First-principles data

Q: What does r2SCAN on HSE06 geometries give for Mg on the B site complexed with N on the B site in h-boron nitride (at the measured lattice, charge 0, spin 1/2, about C1 symmetry, nucleus: B with 3 N at 1.44 to 1.47 Å, 2.46 Å from the atom with the most spin) (remark: in a test radical the isotropic part was over 25% off the all-electron value)?
A: The isotropic ¹¹B hyperfine coupling a is 0.39 MHz and the axial ¹¹B hyperfine coupling b (A∥ = a + 2b) is 2.40 MHz.